DFT results

DFT-PBE run on Fe4SbAs in P4mm finished: net spin moment = 1.21 μB/atom
DFT-PBE run on manganese gallium silicide (Mn2GaSi) in Pmn21, (100) surface plane, 7.7-Å-thick slab finished: maximum atom-resolved spin moment = 2.836 μ_B
PET-MAD-S 1.6 (machine-learned potential) run on Mg8SiGe3 in Pm-3m finished: V/N = 21.4 Å³ per atom
DFT-r2SCAN run on lanthanum zinc tin germanide (La2Zn6Sn2Ge) in Amm2 finished: mean separation ⟨d⟩ between tin and its 5 closest neighbors = 2.706 Å
DFT-PBEsol run on Pd-Li-Bi compound Pd2LiBi in P4/mmm, (110) surface plane, 4.8-Å-thick slab finished: mean nearest-neighbour distance = 2.629 Å, vertical distance between the film's topmost and bottommost nuclei = 3.167 Å, smallest interatomic separation = 2.591 Å
DFT-r2SCAN run on Ba-Fe-Ni-Al compound BaFeNiAl9 in P-6m2, neutral nickel self-interstitial (Ni_i), 24-atom simulation cell finished: DOS near E_F (about ±0.4 eV) = 0.267 states/eV per atom
DFT-r2SCAN run on TiMo2CrB4 in Amm2 finished: DOS near E_F (about ±0.4 eV) = 0.394 states/eV per atom, spin polarization ratio near the Fermi energy = 40.88 %, maximum atom-resolved spin moment = 1.808 μ_B
DFT-PBE run on fcc titanium (110) surface, 5.7-Å-thick slab finished: DOS near E_F (about ±0.2 eV) = 1.802 states/eV per atom